DFT results

Cr2MoVO6 in R3, Au substituting for Cr (site 2 of 2), 1 in 8
functional: DFT-HSE06
ΔE_sub: 6.77 eV

Ra3Mg2Sb4 in No. 12, substitutional Sn on the Sb site (3-fold site), 1-in-16 replacement
functional: PET-MAD-S 1.6+D3(BJ) (machine-learned potential)
ΔE_sub: 1.47 eV

ScAl4N5 in I-4m2, Er substituting for Sc, 1 in 5
functional: SevenNet-0+D3(BJ) (machine-learned potential)
ΔE_sub: 0.88 eV

CaZnHf2N4 in No. 63, substitutional Sc on the Ca site, 1-in-4 replacement
functional: DFT-HSE06
remark: doubtful: it includes the strain energy of another functional's geometry
ΔE_sub: -0.35 eV

YAu2Ga2 in I4/mmm, Al substituting for Ga, 1 in 10
functional: DFT-HSE06
remark: doubtful: it includes the strain energy of another functional's geometry
ΔE_sub: -0.28 eV

ordered GaP0.75Sb0.25 in No. 38, substitutional As on the Sb site, 1-in-4 replacement
functional: DFT-r2SCAN
ΔE_sub: -0.98 eV

ordered Cd0.375Zn0.625S0.625Se0.375 in No. 6, substitutional I on the Se site (next to 3 Cd and 1 Zn), 1-in-6 replacement
functional: DFT-r2SCAN
ΔE_sub: 1.95 eV

Pt3In8Ga in No. 221, substitutional Co on the Pt site, 1-in-6 replacement
functional: DFT-PBEsol
ΔE_sub: 1.66 eV

LaZnGa3 in No. 107, substitutional Li on the Ga site (5-fold site), 1-in-15 replacement
functional: DFT-PBEsol
ΔE_sub: 0.51 eV

In4Al2P3As3 in No. 156, substitutional Fe on the Al site (site 1 of 2), 1-in-8 replacement
functional: MACE-MPA-0 (machine-learned potential)
ΔE_sub: 1.97 eV

LaNiO2 in No. 123, substitutional Ag on the Ni site, 1-in-8 replacement
functional: DFT-r2SCAN
ΔE_sub: 1.53 eV

Ba2YSnO6 in Fm-3m, F substituting for O, 1 in 18
functional: SevenNet-0 (machine-learned potential)
ΔE_sub: -3.24 eV

Sc2MoGa5 in I4mm, Mg substituting for Sc, 1 in 8
functional: DFT-HSE06
ΔE_sub: 1.38 eV

MgLaPd2Ga in No. 119, substitutional Ge on the Ga site, 1-in-5 replacement
functional: PET-MAD-S 1.6 (machine-learned potential)
ΔE_sub: 0.04 eV

TaMn5Al4 in No. 123, substitutional Re on the Mn site (site 2 of 3), 1-in-20 replacement
functional: DFT-PBEsol
ΔE_sub: 0.30 eV

Mg7Ga4 in No. 187, substitutional Si on the Ga site (11-fold site), 1-in-12 replacement
functional: TM
remark: doubtful: it includes the strain energy of another functional's geometry
ΔE_sub: 0.11 eV